Simulation summary

DFT (r2SCAN) gives Ba2WGaO6 in Fm-3m a formation enthalpy of -2.64 eV atom⁻¹.
OFR2 predicts that MnAu2Sn in Fm-3m has a formation enthalpy of -0.03 eV atom⁻¹.
optB88-vdW predicts that CaCuZnGe2 in I-4m2 has a formation enthalpy of -0.40 eV atom⁻¹.
SG4 gives Zr2InTe4 in P2/m (remark: doubtful: it includes the strain energy of another functional's geometry) a formation enthalpy of -0.70 eV atom⁻¹.
DFT (PBEsol) gives Hf2NbGeO8 in Cmmm a formation enthalpy of -2.89 eV atom⁻¹.
PET-OMat-S (machine-learned potential) predicts that Mg2CoSn in P6_3/mmc has a formation enthalpy of -0.11 eV atom⁻¹.
DFT (PBEsol) predicts that RuPt4NiSi4 in Amm2 has a formation enthalpy of -0.61 eV atom⁻¹.
PET-OMat-S (machine-learned potential) gives FeRh2Al in P4/mmm a formation enthalpy of -0.57 eV atom⁻¹.